DFT results

a-GaZnO (Ga:Zn = 1:2), Zn atom (bonded to 4 O; 3.82 Å from the defect) at an O vacancy holding one H (charge +1; as H on metal; the missing O was bonded to 2 Ga and 1 Zn; nearest metals Zn at 1.9 Å, Ga at 2.0 Å, Ga at 2.4 Å, Zn at 3.2 Å and Ga at 3.3 Å); HSE06 on r2SCAN geometries (remark: such values missed their lab check; a learned potential made the glass); ⁶⁷Zn NMR quadrupolar coupling parameter C_Q 29.8 MHz
a-GaZnO (Ga:Zn = 1:5), Zn atom (bonded to 4 O; 3.61 Å from the defect) at an O vacancy holding two H (charge +2; as one H on metal and a hydroxyl; the missing O was bonded to 1 Ga and 3 Zn; nearest metals Ga at 1.7 Å, Zn at 2.1 Å, Zn at 2.1 Å, Zn at 2.3 Å and Zn at 3.4 Å); LAK on r2SCAN geometries (remark: such values missed their lab check; a learned potential made the glass); ⁶⁷Zn NMR quadrupolar coupling parameter C_Q 25.0 MHz
amorphous In-Zn oxide (In:Zn = 1:2), Zn atom (bonded to 4 O; 3.54 Å from the defect) at an O vacancy holding two H (charge 0; as two H on metals; the missing O was bonded to 1 In and 3 Zn; nearest metals Zn at 1.9 Å, Zn at 2.0 Å, In at 2.1 Å, Zn at 2.7 Å and Zn at 2.9 Å); HSE06 on r2SCAN geometries (remark: such values missed their lab check; a learned potential made the glass); ⁶⁷Zn NMR quadrupolar coupling parameter C_Q 34.2 MHz
a-GaZnO (Ga:Zn = 1:1), Zn atom (bonded to 4 O; 3.69 Å from the defect) at an O vacancy (charge 0; the missing O was bonded to 3 Ga; nearest metals Ga at 1.5 Å, Ga at 1.9 Å, Ga at 2.1 Å, Zn at 3.2 Å and Zn at 3.6 Å); r2SCAN (remark: such values missed their lab check; a learned potential made the glass; includes a lasting rearrangement of the glass); ⁶⁷Zn NMR quadrupolar coupling parameter C_Q -16.9 MHz; EFG tensor asymmetry 0.29